Task: estimate the DFT (PBEsol) result for the (100) surface of SrRuFeGe2 [I-4m2] (8.2 Å film).
Answer: net spin moment 0.41 μB/atom

Task: estimate the DFT (LDA) result for a neutral Sb-site vacancy in Ti$_5$In$_2$Sb [No. 139] (32-atom supercell).
Answer: near-Fermi-level density of states (DOS, window half-width ≈ 0.4 eV) 1.099 states/eV per atom

Task: estimate the PET-MAD-S 1.6 (machine-learned potential) result for TaNb$_2$ [No. 65].
Answer: Hill shear modulus 21.89 GPa, aggregate Young's modulus Y (VRH) 61.76 GPa, Poisson's ratio ν$_H$ in the Hill approximation 0.411, longitudinal sound velocity v$_l$ (polycrystalline) 3.608 km/s, transverse sound velocity v$_t$ of the polycrystalline aggregate 1.402 km/s and Debye characteristic temperature from elastic data 179.8 K

Q: What does hybrid DFT (HSE06) give for the (11-20) surface of Rb2MgFeH6 [P-3m1] (6.0 Å film)?
A: The CBM depth below vacuum is 1.32 eV.

Q: What does DFT (r2SCAN) give for ordered Cd$_{0.5}$Zn$_{0.5}$Te [No. 115]?
A: The calculated max. energy gap near E$_F$ is 1.363 eV and the calculated E$_{gap}$ (HOMO-LUMO) is 1.363 eV.

Task: estimate the hybrid DFT (HSE06) result for a (110)-oriented surface of Sr$_3$MgIn$_2$ [No. 123] (slab thickness = 8.6 Å).
Answer: near-Fermi-level density of states (DOS, window half-width ≈ 0.2 eV) 0.819 states/eV per atom

Q: What does DFT (PBEsol) give for Cu$_3$AsS$_4$ [No. 215] (remark: doubtful: the average over energy may be far from the value at the Fermi level itself, and can even change the other way)?
A: The near-Fermi-level density of states (DOS, window half-width ≈ 0.4 eV) is 0.399 states/eV per atom.

Q: What does HSE12s give for a (010)-oriented surface of Fe$_3$B [No. 62] (slab thickness = 16.3 Å) (remark: doubtful: it includes the strain energy of another functional's geometry)?
A: The E$_{surf}$ is 2.00 J m⁻².

Q: What does DFT (r2SCAN) give for Pt substituting for Sn in D019 Fe3Sn [P63/mmc] (1 in 6)?
A: The near-Fermi-level density of states (DOS, window half-width ≈ 0.4 eV) is 0.576 states/eV per atom, the near-E$_F$ spin polarization is -38.92 % and the largest local spin magnetic moment μ$_{spin}$ is 2.837 μB.

Task: estimate the r²SCAN+SOC result for Pb substituting for In in CuInSiTe4 [I-4] (1 in 5) (remark: doubtful: it includes the strain energy of another functional's geometry).
Answer: substitution energy 1.11 eV

Q: What does HISS give for the (100) surface of V5W2Cr [I4/mmm] (8.5 Å film) (remark: doubtful: it includes the strain energy of another functional's geometry)?
A: The E$_{surf}$ is 3.19 J m⁻².

Task: estimate the DFT (r2SCAN) result for a (10-10)-oriented surface of Ba$_2$SrS$_3$ [No. 164] (slab thickness = 3.8 Å).
Answer: E$_{surf}$ 0.79 J m⁻²

Q: What does DFT (r2SCAN) give for a Sb atom occupying a Te lattice site in ordered CdS$_{0.6}$Te$_{0.4}$ [No. 8] (1 out of 6)?
A: The substitution energy is 1.67 eV.

Task: estimate the DFT (PBEsol) result for Ta$_2$VIr$_3$Rh$_3$Co$_3$ [No. 2].
Answer: atomic volume 13.2 Å³/atom

Q: What does r²SCAN+D3(BJ)-ATM give for a neutral Rb vacancy (9-fold site) in Rb2PdSSe [Cmc21] (30-atom cell) (remark: doubtful)?
A: The net magnetic moment of the simulation cell (spin only) is 0.985 μB.

Task: estimate the HISS result for a (010)-oriented surface of TaW$_3$Mo$_4$ [No. 71] (slab thickness = 11.2 Å).
Answer: near-Fermi-level density of states (DOS, window half-width ≈ 0.2 eV) 0.475 states/eV per atom

Q: What does DFT (r2SCAN) give for a neutral Pt-on-Al antisite in MgPt$_6$Al [No. 123] (32-atom supercell)?
A: The near-Fermi-level density of states (DOS, window half-width ≈ 0.4 eV) is 0.771 states/eV per atom.

Task: estimate the hybrid DFT (HSE06) result for an As atom occupying a Rh lattice site in Nb$_3$Rh [No. 223] (1 out of 8).
Answer: near-Fermi-level density of states (DOS, window half-width ≈ 0.4 eV) 0.549 states/eV per atom

Task: estimate the r²SCAN+rVV10+SOC result for a Zn atom occupying a Sn lattice site (next to 2 Bi, 6 Sc and 4 Sn) in Sc$_2$Sn$_3$Bi [No. 141] (1 out of 12).
Answer: near-Fermi-level density of states (DOS, window half-width ≈ 0.4 eV) 0.440 states/eV per atom

Task: estimate the r²SCAN+rVV10 result for Pb substituting for Sc (site 2 of 4) in Sr3Sc4O9 [R3] (1 in 8).
Answer: calculated max. energy gap near E$_F$ 1.799 eV and calculated E$_{gap}$ (HOMO-LUMO) 0.051 eV

Q: What does r²SCAN+SOC give for VMo4 [C2/m]?
A: The near-Fermi-level density of states (DOS, window half-width ≈ 0.2 eV) is 0.501 states/eV per atom.

Q: What does PET-MAD-S 1.6 (machine-learned potential) give for Pd2P [Cmc21]?
A: The atomic volume is 14.6 Å³/atom.

Task: estimate the hybrid DFT (HSE06) result for a (001)-oriented surface of Nb$_4$InTe$_4$Se$_4$ [No. 216] (slab thickness = 5.5 Å).
Answer: electron work function 4.89 eV

Task: estimate the hybrid DFT (HSE06) result for a (001)-oriented surface of MnRhP [No. 62] (slab thickness = 14.0 Å).
Answer: net spin moment 1.20 μB/atom